First-principles data

## Ni₃CuAl₄ intermetallic [Pmmm, #47]
AM05 results
formation energy: -0.58 eV/atom

## strontium silver germanide SrAgGe₃ [I4mm, #107]
r²SCAN results
formation energy: -0.28 eV/atom

## rubidium cadmium zinc arsenide RbCd₂Zn₂As₃ [P4̄m2, #115]
AM05 results
formation energy: -0.19 eV/atom

## MnFe5In4 [P4/mmm]
GGA-PBEsol results
formation energy: 0.25 eV/atom

## Hf4Pt3Co [Pm]
SevenNet-0 (machine-learned potential) results
formation energy: -0.94 eV/atom

## SnMoS₂Te₂ [P6̄m2, #187]
BEEF-vdW results
formation energy: -0.20 eV/atom

## LiAgScAlS₄ [I4̄, #82]
DFT-LDA results
formation energy: -1.27 eV/atom

## SrCuSeF [P4/nmm, #129]
GGA-PBEsol results
formation energy: -2.06 eV/atom

## Ag₅Cu₃ intermetallic [Amm2, #38]
PET-OMat-S (machine-learned potential) results
formation energy: 0.06 eV/atom

## Ag₂Cu₃CoSn₂ intermetallic [Pm, #6]
GGA-PBEsol results
formation energy: 0.08 eV/atom

## copper antimonide Cu₃Sb [P6₃/mmc, #194]
SG4 results
formation energy: 0.02 eV/atom
lab value: Cu3Sb (phase not stated): formation enthalpy = -2.5 kcal/mol (298 K)

## NiAgIn2 [P21/m]
HSE results
formation energy: -0.03 eV/atom